According to DD-RSH-CAM, arsenic on the nitrogen site in Si2CN4 (Aea2) (site 8b, first coordination shell 1 × C, average site–C distance 1.21 Å) (remark: this charge state isn't settled) has a dNN(As–C) at q = +2 of 1.91 Å, an off-centre displacement of the As atom at charge +2 of 1.40 Å, a dNN(As–C) at q = +1 of 1.82 Å, an off-centre displacement of the As atom at charge +1 of 1.11 Å, a dNN(As–C) at q = 0 of 1.78 Å and an off-centre displacement of the As atom at charge 0 of 1.01 Å.